DFT results

TaNbC2 (space group R-3m), Mn substituting for Ta, 1 in 7 by PBEsol -> density of states within about 0.4 eV of the Fermi level 0.378 states/eV per atom, spin polarisation near the Fermi level 2.05 %, net spin moment of the cell 2.458 μB, largest spin moment on one atom 2.166 μB